First-principles data

| Formula | Symmetry | System | Theory | Remark | Calculated E_gap [eV] |
|---|---|---|---|---|---|
| Bi4As2Se3 | P-3m1 | under uniaxial strain of +0.75% in the [1-100] direction | rev-vdW-DF2 | doubtful: the gap is so narrow that the bands may be crossed or inverted | 0.1 |
| InGaAlP3 | I4mm | - | HSE06 | - | 0.0 |
| Cu2CdGeTe4 | I-42m | [110], [001] shear strain component = +1.5% | HSE06 | - | 0.7 |
| InCu2Sb | P4/mmm | - | r²SCAN | - | 0.0 |